Calculated properties

K6CdO4 (P63mc), (10-10) surface, ending in K over 2 K, from the bulk band edges | HSE06 | ionization energy: 2.60 eV
ordered In₀.₅Al₀.₅N(010) (Pna2₁), N termination above InAl | r²SCAN | filled surface states above valence top: 0.23 eV | tensile surface stress averaged over directions: -0.6 N/m
stannite Cu₂HgSnSe₄ (I4̄2m), neutral Se vacancy defect, Se-rich conditions | r²SCAN | unrelaxed formation energy: 2.74 eV | change of net moment: 0.0 μB
CaNi₄O₈ (R3̄m), neutral O vacancy defect, 6c site (0, 0, 0.22), under O-rich conditions | r2SCAN+U | defect formation energy: 1.14 eV